DFT results

Calculations on YMn2Sn2 (#139) with BEEF-vdW (remark: not the ground state) yield an atomic volume of 22.2 Å³ per atom. Calculations on rock-salt magnesium selenide with PET-OMAD-S+D3(BJ) (machine-learned potential) yield an atomic volume of 19.4 Å³ per atom. With MACE-MPA-0 (machine-learned potential), we obtain for inverse Heusler Mn2FeAl an atomic volume of 11.9 Å³ per atom. Calculations on Ba2SrCaS4 (#10) (+2.25% uniaxial strain along [100]) with PET-OMAD-S (machine-learned potential) yield an atomic volume of 28.3 Å³ per atom. Calculations on HfZrTiN3 (#164) with r²SCAN yield an atomic volume of 11.1 Å³ per atom. Calculations on pyroxene-type BiGaO3 (+0.75% biaxial strain in the (010) plane) with PET-OMAD-S (machine-learned potential) yield an atomic volume of 14.0 Å³ per atom. Calculations on NaLuO2 (#194) (-1% uniaxial strain along [1-100]) with r²SCAN yield an atomic volume of 13.1 Å³ per atom. With HSE12s, we obtain for MgPtPd2 (P4/mmm) (-2% biaxial strain in the (001) plane) an atomic volume of 15.0 Å³ per atom. Calculations on Ga3BP3Sb (#38) with GGA-PBEsol yield an atomic volume of 19.5 Å³ per atom. With MS-PBEl, we obtain for Ta4Ru3 (#191) an atomic volume of 16.2 Å³ per atom. With HSE, we obtain for Ag2HgSnS2Se2 (#42) an atomic volume of 26.6 Å³ per atom. Calculations on Nb2Ni (I4/mcm) with r²SCAN yield an atomic volume of 15.6 Å³ per atom.